First-principles data

[r2SCAN+U] Na2NiAlF7 weberite: Néel temperature = 7.8 K, T_MFA = 14 K, T_CW = -14 K, total magnon bandwidth W_mag = 3.8 meV, highest magnon speed = 1.8 km s⁻¹, slowest magnon speed = 0.94 km s⁻¹ [measured: Néel temperature 18 K (weberite), Curie-Weiss temperature -24 K]
[r2SCAN+rVV10] Ba2LaAlSe5 (space group #36): elastic constant C11 = 84.7 GPa, elastic constant C12 = 25.9 GPa, elastic constant C13 = 30.3 GPa, elastic constant C22 = 50.7 GPa, elastic constant C23 = 29.5 GPa, elastic constant C33 = 52.7 GPa
[r2SCAN meta-GGA] La2AgAu3Ge4 (space group #115): EFG tensor eigenvalue V_zz for La = 3.83 ×10²¹ V/m², EFG asymmetry parameter η at the La site = 0.04, absolute value of the nuclear quadrupole coupling constant of lanthanum = 19.1 MHz, highest NQR transition frequency for La = 4.09 MHz, EFG tensor eigenvalue V_zz for Ag = -4.03 ×10²¹ V/m², EFG asymmetry parameter η at the Ag site = 0.00
[r2SCAN+rVV10] BiBr2F (space group #71): ⟨V_Bader⟩(Bi) = 20.6 Å^3, ⟨V_Bader⟩(Br) = 39.4 Å^3, ⟨V_Bader⟩(F) = 18.5 Å^3
[r2SCAN meta-GGA] VNiB2 (space group #62): ⟨ε_2^inter⟩ (800–2500 nm) = 48
[r2SCAN+rVV10] RuOBrCl (space group #44): E_hull = 3 meV atom⁻¹, cohesive energy (E_coh) = 3.93 eV/atom, mass density = 4.98 g/cm^3
[r2SCAN shifted to the HSE06 gap] Gd2Zr2O7 (space group #14): absorption threshold for vertical transitions at α = 1 μm⁻¹ = 5.56 eV, computed energy difference ΔE (absorption onset minus band gap) = 0.08 eV, absorption threshold for vertical transitions at α = 10 μm⁻¹ = 5.95 eV, direct absorption coefficient at 589 nm = 0.00 per μm, ideal solar cell efficiency η (thickness L = 0.5 μm, direct absorption) = 0.0 %
[r2SCAN meta-GGA] ScMgRh5P2 (space group #123): ⟨V_Bader⟩(Sc) = 10.6 Å^3, ⟨V_Bader⟩(Mg) = 5.2 Å^3, ⟨V_Bader⟩(Rh) = 17.8 Å^3, ⟨V_Bader⟩(P) = 13.5 Å^3
[r2SCAN meta-GGA] BaMg3Pb2 (space group #12): mean atomic volume = 30.1 Å^3/atom
[r2SCAN+rVV10] In5Ga2Bi5 (space group C2/m): lightness in the CIE L*a*b* color space = 89, CIELAB a* = 1, CIELAB b* = 3, CIELAB chroma C* = 3
[r2SCAN+U+rVV10 shifted to the HSE06 gap] FeScO2Br2 (space group #25): static refractive index n(0) = 2.11, high-frequency dielectric constant ε_∞ = 4.44, RI at 589 nm = 2.23, Δn(λ → ∞) = 0.229, birefringence at 589 nm = 0.302, Abbe number (ν_d) = 9.9
[r2SCAN+rVV10] TlGaGeTe3 (space group #63): DOS-weighted average of E − E_F over occupied Te 5p states = -2.72 eV
[r2SCAN meta-GGA] Ni3Zn4 (space group P63/m): K_0 = 151 GPa
[r2SCAN+rVV10] C22H12N2O2S (space group #2): electron effective mass = 8.30 m₀
[HSE06 hybrid DFT] CsScSe4 (space group P4/nbm): computed band gap = 0.93 eV
[r2SCAN meta-GGA] Ta3Nb4Ni6 (space group #166): C_abs/V of a small sphere in water (400–700 nm) = 12 μm²/μm³, C_abs/V of a small sphere in water (700–1350 nm) = 3.8 μm²/μm³
[HSE06 hybrid DFT] C12H8CdN2O5 (space group #2): computed minimum direct band gap = 3.64 eV, computed E_g^SOC = 3.51 eV
[r2SCAN meta-GGA] RbKCdPb (space group #40): mean atomic volume = 41.0 Å^3/atom
[r2SCAN+rVV10] Tl5RhO4 (space group C2/m): Rh–O nearest-neighbor distance = 2.05 Å, Tl–O nearest-neighbor distance = 2.42 Å
[r2SCAN+rVV10] K5AuO2Br2 (space group #55): ΔE(VB1–VB2) = 0.00 eV
[r2SCAN+U] NaAgFeF6 (space group P42nm): average Bader charge of Na = 0.91 e, average Bader charge of Ag = 1.30 e, average Bader charge of Fe = 2.15 e, average Bader charge of F = -0.73 e
[r2SCAN meta-GGA] Rb4CuSi2O7 (space group P-1): B/G ratio = 2.20, longitudinal elastic wave velocity (v_l) = 4.05 km s⁻¹, speed of sound (transverse waves) = 2.16 km s⁻¹, average speed of sound = 2.41 km s⁻¹, Debye temperature T_D = 271 K, κ_L,min = 0.66 W/(m·K)
[r2SCAN meta-GGA] CdP4 (space group P21/c): hydrostatic pressure coefficient of the energy gap = -65.0 meV/GPa, computed change in band gap per unit volumetric strain = 4.16 eV, computed rate of change of the minimum vertical gap with the natural logarithm of volume = 4.19 eV, B = 64.0 GPa
[r2SCAN meta-GGA] Fe4Rh (space group #139): density of states at the Fermi energy = 0.39 per eV per atom